Computed values

| formula | symmetry | system | theory | result |
|---|---|---|---|---|
| AlVO4 | #113 | at 16 GPa | MACE-MPA-0 (machine-learned potential) | volume 9 Å³/atom |
| ScBN2 | #187 | - | DFT-PBEsol | density 3.393 g/cm³; mean distance to the nearest neighbour 1.911 Å; lattice constant a 3.310 Å; lattice constant c 4.322 Å; mean distance from the B site to its 5 nearest neighbours 2.011 Å |